| Formula | Symmetry | System | Theory | Remark | Formation energy [eV per atom] | observed |
|---|---|---|---|---|---|---|
| TaPd | P4/nmm | - | PET-MAD-S 1.6 (machine-learned potential) | - | -0.4 | - |
| RuO2 | P42/mnm | - | MACE-MPA-0 (machine-learned potential) | - | -1.2 | formation enthalpy = -306 kJ/mol, or -1.06 eV/atom (tetragonal, 298 K) |
| ZrTi2NiSi4 | Pm | - | LDA | doubtful: it includes the strain energy of another functional's geometry | -0.6 | - |
| CrMoP2 | P-6m2 | (2+2) SL | PBEsol | - | -0.6 | - |
| ordered Ta0.5Nb0.5Mo3 | P4/mmm | (2+2) SL | LDA | doubtful: it includes the strain energy of another functional's geometry | -0.1 | - |
| Ta3Ti3Ge2 | R32 | (1+1) SL | rSCAN | doubtful: it includes the strain energy of another functional's geometry | -0.3 | - |
| LiLuPdGe | F-43m | - | SevenNet-0 (machine-learned potential) | - | -0.7 | - |
| CsCl-type RhIn | - | - | RPA@r2SCAN | - | -0.5 | - |
| InAu3Sb | Pmmn | - | r2SCAN | - | -0.1 | - |
| D019 MoIr3 | - | - | r2SCAN | - | -0.4 | - |
| BaGaBi | P3m1 | - | RPA@r2SCAN | - | -0.7 | - |
| BGe2As | I-42d | - | PET-MAD-S 1.6 (machine-learned potential) | - | 0.1 | - |
| VWIr4 | P2/m | (1+1) SL | r2SCAN+D3(BJ) | - | -0.3 | - |
| NbSiAs | P4/nmm | - | PBEsol | - | -0.7 | - |
| NiAs-type IrSn | P63/mmc | - | MS2 | doubtful: it includes the strain energy of another functional's geometry | -0.3 | - |
| ordered Ta0.5Nb0.5Zn2Tl | P4/mmm | (1+1) SL | r2SCAN | - | 0.2 | - |
| ordered Mo0.75W0.25Te0.5S0.5Se | Pm | (2+2) SL | r2SCAN+rVV10 | doubtful: it includes the strain energy of another functional's geometry | -0.6 | - |
| MgSe | P4_2/mnm | - | MACE-MPA-0+D3(BJ) (machine-learned potential) | - | -1.2 | MgSe (phase not stated): formation enthalpy = -272.9 kJ/mol |
| CuAlBr4 | I-4 | - | PBEsol | - | -1.0 | - |
| PNCl2 | Cmc21 | - | PET-MAD-S 1.6+D3(BJ) (machine-learned potential) | - | -0.8 | P4N4Cl8 (phase not stated): formation enthalpy = -259.2 kcal/mol (relative to white phosphorus) |
| SrMgSb | I4/mmm | - | HSE06 | doubtful: it includes the strain energy of another functional's geometry | -0.8 | - |
| ordered Zr0.5Ti0.5PtNiCd | P-4m2 | (2+2) SL | PBEsol | - | -0.5 | - |
| Ni8N | Fm-3m | - | SevenNet-l3i5 (machine-learned potential) | - | 0.0 | - |
| YSeS | Pmmm | (1+1) SL | WC | doubtful: it includes the strain energy of another functional's geometry | -1.8 | - |